Q: What does HISS + one-dimensional multiphonon theory with HSE06 coupling give for a zinc atom occupying a silicon lattice site in 3C-SiC (net spin 1 μB at charge -1 and 0 μB at charge -2) (remark: such values missed their lab check badly, and real capture can be far faster)?
A: The direct non-radiative multiphonon capture cross-section for electrons at room temperature, defect initially in charge state -1 is 2.8e-19 cm².